DFT results

ordered In₀.₁₂₅Al₀.₈₇₅N (space group Cm, No. 8), Fe interstitial, an ordered alloy, with chemical potentials relative to the elements of -0.11 eV for Fe; r²SCAN with HSE06 band edges (remark: a lower state may be missing; not checked against measurements); E_f(q = +2, EF = E_VBM): 0.40 eV; E_f(q = +1, EF = E_VBM): 2.84 eV; E_f(q = 0, EF = E_VBM): 6.27 eV; E_f(q = -1, EF = E_VBM): 11.06 eV; E_f(q = -2, EF = E_VBM): 16.21 eV; defect formation energy at mid-gap: 4.93 eV
ZnTe, Mn interstitial, with the pure elements as reservoirs; HSE06 hybrid DFT (remark: a lower state may be missing; a hybrid suits this metal reservoir poorly; not checked against measurements); E_f(q = +2, EF = E_VBM): -1.01 eV